* vacancy-ordered double perovskite cesium hexabromostannate(IV): DFT (PBE) νH 0.277, speed of sound (longitudinal, polycrystalline) 1.806 km/s, isotropic aggregate VS 1.003 km/s, ΘD (elastic) 97.71 K
* Al1 C1 Ni3 [No. 221]: DFT (LDA) νH 0.340, speed of sound (longitudinal, polycrystalline) 7.178 km/s, isotropic aggregate VS 3.531 km/s, ΘD (elastic) 546.9 K
* ZnIn2S4 [Fd-3m], on the lattice of NiIn2S4: DFT (PBEsol) νH 0.364, speed of sound (longitudinal, polycrystalline) 5.315 km/s, isotropic aggregate VS 2.456 km/s, ΘD (elastic) 303.9 K
* Cl6 Cs2 Ta1 [No. 225]: DFT (r2SCAN) νH 0.281, speed of sound (longitudinal, polycrystalline) 2.317 km/s, isotropic aggregate VS 1.278 km/s, ΘD (elastic) 135.1 K
* cubic caesium iodide: DFT (LDA) νH 0.252, speed of sound (longitudinal, polycrystalline) 2.454 km/s, isotropic aggregate VS 1.413 km/s, ΘD (elastic) 133.4 K; vs measured: Poisson's ratio = 0.255 (CsCl type, 286 K, Hill average from single-crystal constants, ultrasonic pulse), longitudinal speed of sound = 2.225 km/s (CsCl type, 286 K, Hill average from single-crystal constants, ultrasonic pulse), transverse speed of sound = 1.276 km/s (CsCl type, 286 K, Hill average of single-crystal elastic constants, ultrasonic pulse), Debye temperature = 126.2 K (CsCl structure, from elastic constants, near 0 K)
* alpha-Sn [Fd-3m]: DFT (PBE) νH 0.259, empirically predicted hardness HV 3.223 GPa, speed of sound (longitudinal, polycrystalline) 3.522 km/s, isotropic aggregate VS 2.010 km/s, ΘD (elastic) 199.0 K; vs measured: Debye temperature = 210 K (gray, calorimetric, low-temperature limit); Sn (I41/amd): Poisson's ratio = 0.34 (polycrystal, rolled), longitudinal speed of sound = 3320 m/s (298 K, rolled), transverse speed of sound = 1600 m/s (298 K, approximate typical value); Sn (bct, I41/amd): Vickers hardness = 5 kgf/mm² (annealed)
* Br8 Cd1 Na6 [No. 225]: PBE+D3 νH 0.258, speed of sound (longitudinal, polycrystalline) 3.014 km/s, isotropic aggregate VS 1.721 km/s, ΘD (elastic) 188.0 K
* Cs4 S4 Sn1 [No. 215]: DFT (PBEsol) νH 0.295, speed of sound (longitudinal, polycrystalline) 2.507 km/s, isotropic aggregate VS 1.352 km/s, ΘD (elastic) 135.0 K